* silicon, nanosheet: HSE06 hybrid DFT calculated bandgap 0.00 eV
* InS, sheet, two layers, turned 180°, S over S: PBE+rVV10L calculated minimum vertical band gap 1.533 eV